Relaxed structures from a DFT study of these cases:
- an O vacancy with added 2 H near the interface of orthorhombic Hf0.5Zr0.5O2(100) on amorphous Al2O3
- an O vacancy near the interface of orthorhombic Hf0.5Zr0.5O2(100) on amorphous Al2O3

They can include metastable forms and reference structures, such as a clean host or a free molecule. Learned potentials proposed many of the starting structures, and made any amorphous part.

A periodic cell (Al54H2Hf25O180Zr25, charge -2), relaxed in HSE06:
286
Lattice="11.3069 0 0 0.0483 11.343 0 0 0 24.4208" pbc="T T T"
O 7.104 3.98 0.05
O 6.198 1.609 0.083
O 1.374 3.4 0.147
O 3.603 8.185 0.102
O 7.545 8.666 0.083
O 4.47 10.786 0.077
O 4.692 4.506 0.211
O 8.628 6.108 0.16
O 10.073 10.074 0.373
O 8.951 2.193 0.462
O 11.131 6.463 0.499
O 1.806 11.002 0.487
Zr 6.398 11.129 0.942
Zr 4.139 6.399 1.042
Zr 1.9 1.65 1.117
Zr 8.861 4.259 1.143
Zr 11.095 8.315 1.214
Hf 1.073 5.074 1.408
Hf 3.24 9.744 1.45
Hf 9.858 0.626 1.536
Hf 5.53 3.059 1.451
Hf 7.551 7.222 1.494
O 3.767 1.848 1.766
O 8.143 10.973 1.934
O 10.646 4.055 2.048
O 1.525 8.63 2.058
O 5.919 6.202 2.22
O 9.445 7.938 2.406
O 5.08 10.231 2.438
O 0.407 1.158 2.464
O 7.298 3.429 2.542
O 2.79 5.665 2.506
O 6.037 1.237 2.687
O 3.845 8.024 2.72
O 1.617 3.423 2.769
O 8.358 5.685 2.782
O 10.535 10.318 2.86
O 0.373 6.431 3.074
O 7.095 8.565 3.08
O 2.638 10.975 3.083
O 9.386 1.799 3.176
O 4.868 3.975 3.188
Zr 4.337 0.651 3.719
Zr 8.788 9.669 3.709
Zr 11.139 2.909 3.768
Zr 2.104 7.449 3.783
Zr 6.58 5.15 3.855
Hf 7.553 1.861 4.062
Hf 3.066 4.107 4.107
Hf 9.88 6.386 4.074
Hf 5.326 8.664 4.081
Hf 0.795 10.913 4.09
O 3.187 2.048 4.598
O 10.007 4.36 4.63
O 0.95 8.878 4.636
O 7.73 11.137 4.6
O 5.442 6.634 4.685
O 0.144 1.301 5.086
O 6.929 3.553 5.144
O 2.405 5.849 5.108
O 9.215 8.122 5.078
O 4.69 10.407 5.076
O 5.808 1.313 5.351
O 1.316 3.567 5.39
O 8.093 5.852 5.367
O 3.557 8.142 5.366
O 10.385 10.383 5.431
O 8.841 2.052 5.788
O 4.349 4.33 5.812
O 11.127 6.593 5.791
O 6.632 8.876 5.778
O 2.098 11.116 5.789
Zr 1.939 1.806 6.402
Zr 8.729 4.103 6.406
Zr 4.222 6.389 6.409
Zr 10.999 8.65 6.414
Zr 6.502 10.921 6.388
Hf 9.957 0.633 6.716
Hf 5.48 2.892 6.733
Hf 0.955 5.16 6.727
Hf 7.764 7.442 6.726
Hf 3.244 9.721 6.737
O 6.07 6.302 7.242
O 3.767 1.75 7.268
O 10.566 4.005 7.258
O 1.521 8.606 7.292
O 8.308 10.835 7.284
O 0.432 1.145 7.675
O 7.235 3.457 7.695
O 2.723 5.698 7.694
O 5.035 10.235 7.725
O 9.532 7.968 7.759
O 6.134 1.174 8.012
O 1.593 3.424 8.037
O 8.441 5.701 7.976
O 3.887 7.979 7.987
O 10.641 10.232 8.031
O 0.369 6.309 8.441
O 2.659 10.848 8.448
O 9.37 1.776 8.451
O 4.884 4.003 8.462
O 7.179 8.54 8.454
Zr 11.084 2.882 9.03
Zr 6.633 5.145 9.002
Zr 2.119 7.391 9.016
Zr 4.385 0.607 9.05
Zr 8.853 9.737 9.105
Hf 0.825 10.835 9.308
Hf 3.097 4.007 9.383
Hf 9.882 6.393 9.38
Hf 5.393 8.575 9.393
Hf 7.595 1.771 9.463
O 5.389 6.53 9.815
O 3.156 1.986 9.912
O 10.018 4.362 9.93
O 0.952 8.822 9.941
O 7.67 11.105 9.952
O 0.209 1.232 10.215
O 2.43 5.746 10.245
O 7.062 3.575 10.272
O 4.662 10.313 10.344
O 9.278 8.128 10.441
O 8.059 5.882 10.544
O 3.54 8.043 10.626
O 10.321 10.44 10.647
O 5.67 1.362 10.701
O 1.272 3.52 10.701
O 8.878 1.978 11.146
O 6.665 8.814 11.091
O 4.333 4.24 11.208
O 11.124 6.603 11.186
O 2.085 10.991 11.167
Zr 1.796 1.629 11.54
Zr 8.591 4.128 11.64
Zr 4.132 6.29 11.62
Zr 11.077 8.742 11.694
Zr 6.317 10.782 11.836
Hf 0.853 5.069 11.944
Hf 7.867 7.385 11.98
Hf 3.393 9.608 11.972
Hf 9.9 0.533 12.236
Hf 5.235 2.685 12.259
O 5.947 6.658 12.385
O 10.435 4.125 12.562
O 3.332 1.979 12.751
O 2.447 5.92 12.767
O 1.481 8.471 12.848
O 8.46 10.591 12.802
O 0.288 1.58 12.919
O 7.033 3.432 12.924
O 8.357 5.674 13.091
O 11.172 10.332 13.114
O 6.073 1.04 13.232
O 9.684 8.039 13.178
O 3.926 7.773 13.377
O 1.34 3.771 13.733
H 5.893 10.126 13.737
O 9.332 1.996 13.834
Al 10.883 2.989 13.851
O 7.357 8.136 13.888
O 3.015 10.315 13.892
Al 5.638 7.55 13.977
Al 2.134 7.119 14.096
Al 8.671 9.403 14.147
O 4.387 3.62 14.231
Al 1.284 9.907 14.195
Al 7.787 2.668 14.31
Al 2.817 2.751 14.343
O 0.407 6.266 14.494
Al 6.415 0.15 14.746
Al 7.719 5.689 14.726
O 5.934 5.937 14.835
Al 10.292 7.288 14.766
H 2.717 1.136 14.929
Al 4.215 9.877 15.135
Al 4.473 5.015 15.249
O 1.657 8.419 15.327
O 7.855 10.467 15.341
O 8.032 4.075 15.394
O 2.834 5.787 15.38
O 10.133 9 15.436
O 7.019 1.659 15.475
O 10.752 3.829 15.505
Al 1.099 4.662 15.477
O 5.271 8.432 15.507
O 0.868 11.058 15.611
O 8.973 6.535 15.725
O 5.106 11.266 15.838
O 2.038 3.074 15.951
Al 1.756 1.276 16.346
Al 9.349 3.973 16.594
Al 11.117 10.02 16.553
O 3.274 9.903 16.654
O 4.472 4.842 17.009
Al 6.172 8.13 17.015
Al 2.228 8.607 17
Al 8.286 10.268 17.012
Al 7.351 1.925 17.145
O 9.097 2.312 17.222
O 1.149 5.271 17.247
O 6.683 6.434 17.424
O 7.916 8.585 17.351
Al 2.922 5.618 17.456
O 9.891 10.905 17.456
Al 4.359 11.069 17.479
Al 8.591 6.84 17.645
O 2.877 0.851 17.695
O 0.521 1.444 17.682
O 7.383 0.265 17.806
O 3.1 7.337 17.802
O 0.729 9.157 17.817
O 6.493 3.18 17.864
Al 5.991 4.818 17.898
O 5.419 9.408 17.935
O 8.987 5.039 17.97
Al 10.174 1.235 18.108
O 10.324 7.118 18.295
Al 0.223 5.836 18.616
O 5.084 0.314 18.98
Al 1.692 1.094 19.062
O 3.094 5.326 19.313
Al 0.036 8.326 19.294
Al 6.9 0.081 19.488
O 1.203 6.993 19.521
Al 4.992 9.186 19.589
O 10.164 2.045 19.725
O 5.886 4.912 19.663
O 7.981 6.78 19.728
Al 3.051 7.21 19.743
O 1.668 2.813 19.752
O 10.843 4.689 19.773
O 3.219 9.174 19.822
Al 9.04 5.113 19.945
O 4.99 7.453 19.873
O 0.542 11.196 19.93
O 9.831 8.896 20.134
O 8.708 0.114 20.154
Al 3.033 3.865 20.244
O 4.44 2.835 20.349
O 8.129 3.668 20.318
Al 6.31 6.438 20.334
O 2.793 0.508 20.388
Al 4.464 1.08 20.424
O 6.775 1.618 20.376
Al 0.056 3.137 20.375
O 6.361 10.012 20.375
Al 6.278 3.366 20.486
Al 8.578 1.926 20.633
Al 10.26 10.59 20.648
Al 2.054 10.242 20.698
O 0.814 8.961 20.962
Al 8.904 7.685 21.127
O 9.326 5.983 21.559
O 3.034 7.171 21.81
O 2.484 4.293 21.933
O 4.975 0.31 21.967
O 7.741 8.7 22.021
O 0.181 2.739 22.098
O 6.41 6.253 22.075
Al 6.29 10.309 22.115
O 6.235 3.528 22.292
O 8.726 2.061 22.399
O 0.464 6.368 22.44
Al 0.265 8.127 22.396
O 2.777 10.107 22.383
O 10.313 10.56 22.405
Al 2.119 5.906 22.639
O 5.289 8.895 22.571
Al 3.582 8.561 22.791
Al 1.752 2.98 22.895
O 9.863 7.986 22.89
Al 3.615 0.143 23.099
Al 6.592 7.782 23.099
Al 10.058 6.003 23.282
O 2.696 1.601 23.352
Al 7.302 2.509 23.405
Al 10.165 2.473 23.41
Al 6.049 4.99 23.403
Al 8.837 9.575 23.391
O 7.409 10.86 23.392
O 10.03 4.227 23.768
O 0.809 8.94 23.827
Al 0.235 10.679 23.812
O 11.118 1.1 24.226
O 5.917 6.695 24.327
O 2.418 5.834 24.367

A periodic cell (Al54Hf25O180Zr25, charge +2), relaxed in r2SCAN:
284
Lattice="11.3069 0 0 0.0483 11.343 0 0 0 24.4208" pbc="T T T"
O 6.196 1.588 0.092
O 7.107 3.978 0.054
O 3.623 8.174 0.07
O 7.464 8.722 0.105
O 4.493 10.753 0.073
O 1.393 3.406 0.187
O 4.682 4.48 0.213
O 8.639 6.121 0.219
O 10.061 10.109 0.357
O 8.938 2.155 0.468
O 1.816 10.98 0.516
O 11.137 6.48 0.551
Zr 6.424 11.082 0.931
Zr 4.142 6.38 1.034
Zr 1.912 1.641 1.143
Zr 8.851 4.241 1.178
Zr 11.096 8.377 1.225
Hf 5.533 3.037 1.444
Hf 1.072 5.066 1.433
Hf 3.255 9.717 1.443
Hf 9.868 0.62 1.534
Hf 7.538 7.228 1.492
O 3.792 1.806 1.801
O 8.173 10.936 1.965
O 10.651 4.03 2.085
O 1.555 8.58 2.056
O 5.928 6.168 2.209
O 9.445 7.917 2.411
O 0.412 1.124 2.496
O 2.807 5.628 2.527
O 5.092 10.199 2.46
O 7.305 3.397 2.557
O 6.07 1.199 2.692
O 3.873 7.989 2.717
O 1.638 3.381 2.787
O 8.36 5.669 2.808
O 10.603 10.239 2.821
O 0.391 6.371 3.132
O 7.104 8.532 3.12
O 2.652 10.925 3.112
O 9.393 1.754 3.204
O 4.879 3.927 3.213
Zr 4.359 0.626 3.707
Zr 8.821 9.65 3.694
Zr 11.154 2.881 3.777
Zr 2.128 7.409 3.778
Zr 6.587 5.122 3.853
Hf 7.556 1.83 4.056
Hf 3.077 4.075 4.105
Hf 9.882 6.363 4.062
Hf 5.33 8.644 4.079
Hf 0.816 10.883 4.077
O 3.183 2.006 4.626
O 0.959 8.844 4.642
O 7.72 11.1 4.621
O 10.004 4.33 4.655
O 5.437 6.602 4.691
O 0.164 1.259 5.129
O 2.423 5.811 5.141
O 9.225 8.086 5.093
O 4.697 10.377 5.129
O 6.947 3.52 5.177
O 5.806 1.29 5.359
O 1.315 3.539 5.404
O 8.094 5.827 5.384
O 3.564 8.112 5.388
O 10.368 10.357 5.394
O 8.857 2.007 5.81
O 4.354 4.277 5.841
O 11.128 6.55 5.825
O 6.621 8.83 5.818
O 2.095 11.053 5.839
Zr 1.965 1.769 6.388
Zr 8.77 4.074 6.381
Zr 4.242 6.348 6.406
Zr 11.032 8.615 6.373
Zr 6.526 10.886 6.371
Hf 10 0.6 6.687
Hf 5.513 2.862 6.718
Hf 0.979 5.136 6.711
Hf 7.777 7.412 6.705
Hf 3.271 9.676 6.74
O 6.1 6.244 7.249
O 3.803 1.704 7.305
O 10.604 3.97 7.283
O 1.561 8.536 7.304
O 8.35 10.78 7.286
O 0.472 1.087 7.739
O 7.284 3.39 7.745
O 2.751 5.629 7.737
O 9.547 7.931 7.773
O 5.072 10.173 7.827
O 6.175 1.128 8.011
O 1.625 3.357 8.039
O 8.486 5.659 7.985
O 3.918 7.927 8.037
O 10.7 10.167 7.989
O 9.426 1.746 8.449
O 4.93 3.97 8.485
O 0.399 6.258 8.478
O 7.184 8.486 8.491
O 2.712 10.79 8.506
Zr 4.416 0.572 9.024
Zr 11.102 2.865 9.027
Zr 6.687 5.132 8.983
Zr 2.128 7.363 9.023
Zr 8.914 9.663 9.019
Hf 3.11 3.974 9.303
Hf 0.834 10.84 9.273
Hf 7.632 1.867 9.363
Hf 9.899 6.361 9.361
Hf 5.383 8.586 9.405
O 5.445 6.526 9.844
O 3.23 1.962 9.933
O 0.992 8.818 9.944
O 7.768 11.151 9.907
O 10.02 4.339 9.951
O 0.177 1.203 10.315
O 7.086 3.585 10.315
O 2.482 5.678 10.284
O 9.319 8.083 10.447
O 8.075 5.88 10.574
O 4.758 10.34 10.578
O 10.333 10.408 10.585
O 5.811 1.346 10.683
O 1.322 3.502 10.718
O 3.57 8.031 10.721
O 8.9 1.977 11.131
O 6.751 8.857 11.076
O 2.069 10.969 11.143
O 4.412 4.133 11.219
O 11.22 6.59 11.203
Zr 1.891 1.609 11.506
Zr 4.249 6.155 11.527
Zr 8.662 4.119 11.648
Zr 11.068 8.731 11.631
Zr 6.676 10.844 11.573
Hf 0.989 5.103 11.927
Hf 7.872 7.38 12.004
Hf 3.264 9.598 12.035
Hf 10.069 0.611 12.118
Hf 5.314 2.618 12.23
O 5.817 6.82 12.509
O 10.549 4.144 12.57
O 8.503 10.677 12.684
O 3.422 1.925 12.792
O 2.606 6.159 12.807
O 1.587 8.504 12.829
O 0.441 1.607 12.933
O 7.089 3.237 12.941
O 8.26 5.644 13.119
O 9.667 8.031 13.104
O 11.141 10.314 13.076
O 5.954 0.606 13.17
O 4.681 9.026 13.438
O 9.471 1.965 13.81
O 1.461 3.943 13.788
O 7.388 8.331 13.833
Al 11.019 2.973 13.851
O 2.835 10.534 13.873
Al 5.767 7.715 14.142
Al 8.719 9.524 14.085
Al 2.894 2.864 14.204
O 4.412 3.74 14.216
Al 1.9 7.115 14.157
Al 1.198 9.981 14.215
Al 7.963 2.652 14.329
O 0.284 6.313 14.472
Al 10.142 7.326 14.722
Al 6.375 0.236 14.84
Al 7.69 5.601 14.803
O 5.947 5.96 14.841
Al 4.113 9.792 15.066
Al 4.439 5.13 15.266
O 1.605 8.444 15.304
O 7.78 10.504 15.271
O 6.974 1.749 15.403
O 8.201 4.024 15.408
Al 1.014 4.867 15.424
O 2.734 5.85 15.35
O 10.064 9.024 15.357
O 10.905 3.738 15.494
O 2.145 2.225 15.565
O 0.707 10.994 15.637
O 8.863 6.61 15.662
O 5.157 8.266 15.731
O 5.011 11.219 15.735
Al 1.535 0.956 16.517
Al 9.522 3.801 16.604
O 3.167 9.944 16.567
Al 10.968 9.953 16.601
O 4.364 4.912 17.029
Al 2.168 8.647 17.006
Al 8.112 10.205 16.996
Al 7.326 1.946 17.106
O 1.118 5.187 17.224
O 9.074 2.216 17.268
O 6.792 6.245 17.398
Al 5.984 8.006 17.376
O 7.742 8.546 17.407
O 9.728 10.795 17.457
Al 4.297 11.065 17.469
Al 2.836 5.657 17.601
Al 8.582 6.828 17.561
O 7.238 0.274 17.694
O 2.731 0.702 17.803
O 0.355 1.325 17.794
O 6.436 3.173 17.809
O 9.503 5.078 17.766
O 0.711 9.227 17.839
Al 5.908 4.781 17.913
O 2.977 7.385 17.872
O 5.298 9.592 17.923
O 10.252 7.332 18.067
Al 9.999 1.071 18.335
Al 11.162 5.778 18.425
O 5.015 0.47 18.952
Al 1.584 1.089 19.161
Al 11.241 8.326 19.238
O 5.502 7.566 19.327
Al 6.787 0.185 19.393
O 3.05 5.407 19.409
O 0.961 6.897 19.415
Al 5.029 9.221 19.598
O 1.651 2.858 19.745
O 5.812 4.901 19.671
O 10.181 2.178 19.789
O 8.153 6.646 19.759
Al 2.688 7.23 19.819
O 8.831 0.233 19.871
O 10.787 4.806 19.935
O 3.278 9.069 19.944
O 0.496 11.161 19.991
Al 6.412 6.416 20.244
O 9.805 8.89 20.191
O 8.075 3.726 20.315
Al 3.013 3.9 20.291
Al 9.064 5.125 20.31
O 6.388 10.117 20.339
Al 4.372 1.102 20.443
O 6.818 1.645 20.375
O 4.406 2.853 20.387
Al 0.071 3.239 20.434
O 2.726 0.501 20.451
Al 6.228 3.371 20.521
Al 8.593 2.007 20.627
Al 2.038 10.213 20.733
Al 10.215 10.601 20.651
O 0.864 8.861 20.921
Al 8.913 7.694 21.234
O 9.209 5.994 21.828
O 2.991 7.147 21.768
O 4.947 0.329 21.96
O 2.479 4.298 21.972
O 6.322 6.286 21.998
O 7.706 8.714 22.023
O 0.203 2.764 22.138
Al 6.275 10.352 22.087
O 6.232 3.518 22.309
O 8.741 2.086 22.393
Al 0.253 8.13 22.398
O 2.739 10.11 22.413
O 10.28 10.603 22.393
O 0.433 6.371 22.471
O 5.249 8.902 22.455
Al 2.088 5.896 22.67
Al 3.553 8.558 22.76
Al 1.769 2.98 22.94
O 9.856 8.051 22.924
Al 3.611 0.137 23.121
Al 6.533 7.795 23.063
O 2.71 1.599 23.394
Al 7.31 2.489 23.423
Al 10.182 2.473 23.425
Al 6.038 4.986 23.388
Al 10.084 6.01 23.425
Al 8.817 9.61 23.401
O 7.416 10.897 23.351
O 10.062 4.217 23.839
O 0.809 8.959 23.815
Al 0.243 10.702 23.797
O 11.147 1.111 24.241
O 5.929 6.674 24.296
O 2.4 5.844 24.388

A periodic cell (Al54Hf25O180Zr25, charge -2), relaxed in r2SCAN:
284
Lattice="11.3069 0 0 0.0483 11.343 0 0 0 24.4208" pbc="T T T"
O 6.191 1.595 0.055
O 1.38 3.399 0.13
O 8.621 6.115 0.143
O 3.606 8.183 0.096
O 7.521 8.698 0.113
O 4.484 10.778 0.076
O 4.697 4.48 0.197
O 10.082 10.077 0.37
O 9.016 2.174 0.509
O 11.129 6.445 0.503
O 1.82 10.981 0.5
Zr 6.429 11.099 0.919
Zr 4.138 6.39 1.034
Zr 1.911 1.647 1.109
Zr 8.865 4.241 1.128
Zr 11.106 8.313 1.218
Hf 5.545 3.044 1.437
Hf 1.08 5.063 1.399
Hf 3.261 9.733 1.447
Hf 9.887 0.613 1.538
Hf 7.55 7.207 1.494
O 3.788 1.826 1.765
O 8.171 10.955 1.944
O 10.656 4.04 2.049
O 1.555 8.6 2.047
O 5.935 6.147 2.206
O 9.448 7.921 2.404
O 5.103 10.213 2.448
O 0.429 1.135 2.481
O 7.316 3.409 2.523
O 2.803 5.639 2.505
O 6.067 1.223 2.681
O 3.878 8.001 2.711
O 1.639 3.4 2.766
O 8.379 5.669 2.782
O 10.58 10.275 2.856
O 0.383 6.412 3.079
O 7.103 8.536 3.09
O 2.656 10.94 3.106
O 9.408 1.763 3.207
O 4.881 3.933 3.194
Zr 4.359 0.646 3.716
Zr 8.809 9.66 3.705
Zr 11.158 2.897 3.774
Zr 2.126 7.439 3.78
Zr 6.597 5.134 3.859
Hf 7.57 1.844 4.06
Hf 3.083 4.093 4.104
Hf 9.894 6.377 4.066
Hf 5.338 8.666 4.08
Hf 0.815 10.905 4.096
O 3.187 2.028 4.608
O 10.023 4.346 4.64
O 0.956 8.869 4.628
O 7.72 11.122 4.598
O 5.449 6.627 4.667
O 0.161 1.291 5.121
O 2.425 5.833 5.102
O 9.231 8.106 5.08
O 4.701 10.404 5.105
O 6.953 3.531 5.152
O 5.815 1.311 5.365
O 1.333 3.56 5.408
O 8.112 5.839 5.366
O 3.567 8.146 5.361
O 10.385 10.384 5.43
O 8.856 2.023 5.811
O 4.368 4.305 5.816
O 11.143 6.575 5.8
O 6.641 8.859 5.785
O 2.103 11.095 5.822
Zr 1.962 1.8 6.421
Zr 8.765 4.089 6.412
Zr 4.243 6.385 6.404
Zr 11.029 8.648 6.414
Zr 6.523 10.914 6.399
Hf 10.001 0.63 6.733
Hf 5.503 2.887 6.74
Hf 0.976 5.157 6.731
Hf 7.791 7.432 6.709
Hf 3.278 9.716 6.748
O 6.107 6.262 7.217
O 3.79 1.74 7.298
O 10.6 3.985 7.286
O 1.563 8.584 7.275
O 8.344 10.825 7.28
O 0.475 1.132 7.739
O 7.266 3.426 7.717
O 2.743 5.689 7.675
O 9.554 7.96 7.755
O 5.067 10.223 7.78
O 6.153 1.173 8.036
O 8.485 5.684 7.979
O 3.934 7.969 7.974
O 10.687 10.225 8.036
O 1.626 3.418 8.086
O 7.194 8.517 8.429
O 9.408 1.773 8.481
O 4.904 3.988 8.487
O 0.396 6.292 8.459
O 2.695 10.824 8.492
Zr 6.659 5.166 9.005
Zr 2.159 7.395 9.011
Zr 4.404 0.619 9.09
Zr 11.126 2.879 9.088
Zr 8.881 9.716 9.082
Hf 0.855 10.861 9.344
Hf 7.614 1.834 9.431
Hf 3.126 3.992 9.411
Hf 9.914 6.369 9.384
Hf 5.419 8.6 9.395
O 5.406 6.549 9.798
O 0.962 8.824 9.918
O 7.688 11.136 9.915
O 3.168 1.975 9.975
O 10.039 4.348 9.988
O 2.534 5.756 10.21
O 0.198 1.232 10.315
O 7.095 3.602 10.276
O 9.328 8.107 10.418
O 4.744 10.353 10.445
O 8.075 5.897 10.546
O 3.565 8.094 10.617
O 10.319 10.435 10.63
O 5.715 1.385 10.765
O 1.308 3.54 10.805
O 6.768 8.865 11.008
O 8.856 1.974 11.177
O 11.146 6.568 11.214
O 2.11 10.982 11.209
O 4.379 4.2 11.267
Zr 4.138 6.295 11.604
Zr 1.862 1.63 11.661
Zr 8.579 4.139 11.673
Zr 11.096 8.728 11.662
Zr 6.493 10.893 11.728
Hf 7.895 7.421 11.955
Hf 3.452 9.604 12.047
Hf 0.793 5.04 12.081
Hf 9.961 0.565 12.178
O 5.96 6.735 12.333
Hf 5.162 2.712 12.424
O 10.396 4.055 12.676
O 2.455 5.908 12.75
O 8.436 10.628 12.717
O 1.522 8.494 12.79
O 3.35 1.903 12.932
O 0.29 1.555 12.953
O 7.041 3.361 12.98
O 8.339 5.7 13.102
O 11.116 10.307 13.108
O 9.689 8.051 13.155
O 6.098 0.861 13.282
O 3.927 7.847 13.311
O 7.348 8.283 13.798
O 9.348 1.917 13.94
O 1.311 3.752 13.879
Al 5.659 7.643 13.918
O 2.928 10.368 13.905
Al 10.906 2.907 13.968
Al 2.189 7.167 14.045
Al 8.686 9.47 14.101
O 4.402 3.674 14.244
Al 1.219 9.889 14.169
Al 7.845 2.687 14.383
O 0.373 6.239 14.368
Al 2.771 2.834 14.706
Al 10.292 7.317 14.744
Al 7.738 5.709 14.752
O 5.987 6.025 14.777
Al 6.375 0.277 14.904
Al 4.165 9.869 15.091
Al 4.492 5.139 15.219
O 3.051 6.192 15.298
O 1.483 8.402 15.271
O 7.801 10.542 15.287
O 8.053 4.108 15.439
O 10.036 9.026 15.422
Al 0.965 4.801 15.484
O 5.318 8.507 15.453
O 6.918 1.796 15.553
O 10.752 3.798 15.603
O 0.797 10.96 15.597
O 8.993 6.567 15.727
O 5.029 11.256 15.847
O 2.413 3.933 16.161
Al 1.707 1.031 16.275
O 3.218 9.796 16.587
Al 11.065 9.953 16.567
Al 9.344 3.99 16.665
Al 2.167 8.482 16.935
O 4.583 4.968 16.962
Al 6.148 8.134 16.985
Al 8.261 10.298 16.971
O 0.957 5.62 17.117
Al 7.303 1.971 17.236
O 9.05 2.323 17.259
Al 2.854 5.465 17.268
O 7.883 8.632 17.329
O 6.72 6.469 17.413
O 9.863 10.91 17.438
Al 4.29 10.947 17.501
O 0.508 1.45 17.623
O 2.8 0.684 17.705
Al 8.566 6.888 17.676
O 7.332 0.27 17.781
O 3.054 7.251 17.772
O 0.7 9.106 17.805
Al 6.003 4.874 17.915
O 5.353 9.375 17.921
O 6.463 3.196 18.036
O 8.936 5.068 18.002
Al 10.172 1.235 18.091
O 10.25 7.16 18.378
Al 0.186 5.897 18.63
O 5.048 0.268 18.975
Al 1.649 1.067 19.043
O 2.99 5.248 19.206
Al 11.324 8.355 19.329
Al 6.877 0.054 19.478
O 1.169 7.008 19.571
Al 3.021 7.145 19.63
Al 4.955 9.167 19.591
O 10.148 2.033 19.718
O 1.627 2.779 19.722
O 10.828 4.688 19.748
O 5.84 4.957 19.675
O 7.938 6.817 19.748
O 3.185 9.177 19.784
O 4.94 7.436 19.862
O 0.506 11.181 19.887
Al 9.02 5.124 19.951
O 8.678 0.108 20.147
Al 2.996 3.832 20.188
O 9.805 8.927 20.158
O 4.412 2.812 20.276
O 8.115 3.668 20.313
O 6.36 9.967 20.349
O 2.755 0.514 20.406
Al 4.432 1.062 20.407
O 6.758 1.601 20.357
Al 0.034 3.136 20.364
Al 6.245 3.357 20.369
Al 6.277 6.463 20.356
Al 8.557 1.923 20.627
Al 2.048 10.234 20.693
Al 10.237 10.611 20.654
O 0.794 8.983 20.985
Al 8.887 7.7 21.127
O 9.315 5.991 21.555
O 3.03 7.149 21.812
O 4.985 0.294 21.945
O 2.473 4.267 21.898
O 7.735 8.714 22.045
O 0.162 2.72 22.087
O 6.409 6.266 22.088
Al 6.308 10.286 22.092
O 6.168 3.533 22.216
O 8.693 2.055 22.404
O 0.456 6.342 22.441
Al 0.275 8.102 22.4
O 2.782 10.096 22.378
O 10.303 10.593 22.411
Al 2.119 5.878 22.62
O 5.284 8.89 22.564
Al 3.573 8.539 22.777
Al 1.745 2.957 22.873
O 9.867 7.992 22.895
Al 3.63 0.129 23.089
Al 6.585 7.789 23.119
O 2.705 1.587 23.342
Al 7.201 2.503 23.299
Al 10.054 5.994 23.275
Al 10.151 2.452 23.413
Al 6.034 4.98 23.373
Al 8.85 9.588 23.393
O 7.42 10.872 23.371
O 10.03 4.216 23.752
O 0.82 8.931 23.821
Al 0.253 10.675 23.803
O 11.153 1.093 24.221
O 5.918 6.692 24.335
O 7.117 3.949 24.406
O 2.417 5.821 24.356
